First-principles data

double perovskite LiSm2IrO6 | DFT (r2SCAN) | mean Bader charge (Li): 0.90 e | mean Bader charge (Sm): 2.21 e | mean Bader charge (Ir): 1.95 e | mean Bader charge (O): -1.21 e
CoSe (cobalt monoselenide) (Pmmn) | r2SCAN+rVV10 | mean Bader charge (Co): 0.54 e | mean Bader charge (Se): -0.54 e
YScSe3 (C2/m) | r2SCAN+rVV10 | mean Bader charge (Y): 1.94 e | mean Bader charge (Sc): 1.81 e | mean Bader charge (Se): -1.25 e
Ca2LaNi6Zn9 (P6/mmm) | DFT (r2SCAN) | mean Bader charge (Ca): 1.39 e | mean Bader charge (La): 1.28 e | mean Bader charge (Ni): -0.52 e | mean Bader charge (Zn): -0.11 e
Sc3BSe6 (Cmc21) | DFT (r2SCAN) | mean Bader charge (Sc): 1.79 e | mean Bader charge (B): 0.83 e | mean Bader charge (Se): -1.03 e
Ag5ZnSn (P4/mmm) | DFT (r2SCAN) | mean Bader charge (Ag): -0.11 e | mean Bader charge (Zn): 0.27 e | mean Bader charge (Sn): 0.27 e
Co4Ni8Cu (C2/m) | DFT (r2SCAN) | mean Bader charge (Co): 0.19 e | mean Bader charge (Ni): -0.09 e | mean Bader charge (Cu): -0.04 e
PbVO2(SeO3)F (Pbca) | DFT (r2SCAN) | mean Bader charge (Pb): 1.59 e | mean Bader charge (V): 2.30 e | mean Bader charge (Se): 2.11 e | mean Bader charge (O): -1.05 e | mean Bader charge (F): -0.77 e
perovskite-type YRh3B (Pm-3m) | DFT (r2SCAN) | mean Bader charge (Y): 1.76 e | mean Bader charge (Rh): -0.56 e | mean Bader charge (B): -0.07 e
RbNaUCl6 (P-31c) | r2SCAN+U | mean Bader charge (Rb): 0.90 e | mean Bader charge (Na): 0.89 e | mean Bader charge (U): 2.45 e | mean Bader charge (Cl): -0.71 e
CaRh3Zn2 (P6/mmm) | DFT (r2SCAN) | mean Bader charge (Ca): 1.45 e | mean Bader charge (Rh): -0.63 e | mean Bader charge (Zn): 0.23 e
La3Pt2Sn7 (Cmmm) | DFT (r2SCAN) | mean Bader charge (La): 1.47 e | mean Bader charge (Pt): -1.43 e | mean Bader charge (Sn): -0.22 e